Computed values

- Cs3Cd2PaO6 [P-3m1]: r2SCAN formation enthalpy -2.04 eV atom⁻¹